{"formula": "gas-phase dissociative attachment of an electron to La(SiH3)3 (ionic fragment: rearranged La(SiH3)2⁻, neutral fragment: SiH3)", "xc": "ωB97M-V//ωB97X-D3(BJ)", "remark": "not checked against measurements", "reaction threshold energy from thermochemistry at 0 K [eV]": 0.58}
{"formula": "gas-phase electron-impact dissociative ionization GeCl3(OAc) + e⁻ → OAc⁺ (rearranged) + GeCl3 + 2e⁻", "xc": "B2GP-PLYP-D3(BJ)//ωB97X-D3(BJ)", "remark": "not checked against measurements", "reaction threshold energy from thermochemistry at 0 K [eV]": 11.41}
{"formula": "electron-impact cracking of SnHCl gas to SnCl⁺ + H + 2e⁻", "xc": "PBE0-D3(BJ)//ωB97X-D3(BJ)", "remark": "not checked against measurements", "reaction threshold energy from thermochemistry at 0 K [eV]": 9.61}
{"formula": "the gas-phase ion-pair formation e⁻ + NiPr → iPr⁻ + N⁺ + e⁻", "case": "parent molecule: isopropylnitrene", "xc": "CCSD(T)//ωB97X-D3(BJ)", "remark": "not checked against measurements", "reaction threshold energy from thermochemistry at 0 K [eV]": 17.70}